{"compound": "triclinic Na7Lu8PtS16", "space_group": "P1", "method": "DFT-HSE06", "maximum atomic magnetic moment μ_max [μB]": 0.49, "μ_0M_s [T]": 0.00, "energy by which FM order is favored over the best competing order [meV per magnetic atom]": -3}
{"compound": "orthorhombic CeOs2B2", "space_group": "Fddd", "method": "r2SCAN+rVV10", "remark": "the magnetic order is undecided", "maximum atomic magnetic moment μ_max [μB]": 0.46, "μ_0M_s [T]": 0.06, "magnitude of the spin polarisation P at the Fermi energy [%]": 65, "energy by which FM order is favored over the best competing order [meV per magnetic atom]": 3}